Calculated properties

MACE-MPA-0 (machine-learned potential) run on hexagonal Y₂AlCoO₆ (space group P-6m2) (remark: not the ground state; without LO-TO splitting) finished: highest zone-center phonon = 779 cm-1
PBEsol run on ZrTaSi2 (space group P21/m), -2.4% uniaxial strain along [001] finished: density of states within about 0.2 eV of the Fermi level = 0.456 states/eV per atom, energy relative to the unstrained cell = 5.811 meV/atom, uniaxial stress, positive in tension = -4.875 GPa
HSE06@PBE run on orthorhombic ordered Ga₀.₈Al₀.₂P (space group Imm2), -3.6% equibiaxial strain in (001), other strain components zero finished: calculated band gap = 2.0 eV
AM05 run on Cu2InAlO4 (space group C2/m), -1% biaxial strain in the (001) plane (remark: doubtful) finished: hole mass (harmonic mean over directions) = 2.983 m_e
revTPSS run on Al3B5As8 (space group Cm) finished: density of states within about 0.4 eV of the Fermi level = 0.117 states/eV per atom
PBE0@PBE run on rhombohedral HfSn₃S₈ (space group R-3m) finished: calculated smallest direct gap = 2.300 eV
PBEsol run on rhombohedral RuCo₃ (space group R-3m), -1% equibiaxial strain in (0001) finished: volume = 11 Å³/atom
r²SCAN run on orthorhombic TaMo₂ (space group Fmmm) finished: density of states within about 0.2 eV of the Fermi level = 0.504 states/eV per atom
LDA run on cubic AuInCr₄S₈ (space group F-43m), ferromagnetic (001) planes stacked antiferromagnetically (remark: doubtful: it includes the strain energy of another functional's geometry) finished: energy relative to the ferromagnetic start = 33.06 meV per Cr atom
PBEsol run on tetragonal ordered Hf₀.₅Zr₀.₅N (space group P4/mmm) finished: elastic Debye temperature = 576.0 K
HSE06@PBE run on In2GaAlO6 (space group Cm) finished: calculated smallest direct gap = 3.193 eV
PBEsol run on rhombohedral Y₃Sc₄N₇ (space group R-3m), ordered R-3m structure with 29% unlike-atom pairs finished: energy relative to the R3m order = -0.136 meV/atom